Simulation summary

At the PBEsol level, Ta at the Hf position in tetragonal SrHfO₃ (#140) (25% Ta) (remark: doubtful) shows a total magnetic moment per cell of 0.208 Bohr magnetons and a maximum atom-resolved spin moment of 0.069 Bohr magnetons.